We ran MACE-MPA-0+D3(BJ) (machine-learned potential) on ordered TiNCl₀.₅Br₀.₅ in Pmm2, no. 25 (-0.75% biaxial strain in the (001) plane) and found that its energy relative to the unstrained cell is 1.250 meV/atom and its mean in-plane stress, positive in tension is -1.545 GPa.
When Ti4PtNi3Si4 in Pm (+2.4% biaxial strain in the (001) plane) is calculated with CHGNet 0.3.0 (machine-learned potential), the energy relative to the unstrained cell is 5.039 meV/atom and the mean in-plane stress, positive in tension is 2.267 GPa.